At the rev-vdW-DF2 level, the BHOC(CH3)(CHC(CH3)(O)) adsorbate on Ir(211) shows a Bader net charge Q_ads of 0.00 e, a work function change upon adsorption at one adsorbate per 1.09 nm² of -0.94 eV and a maximum harmonic vibrational wavenumber of the adsorbate of 3062 cm-1.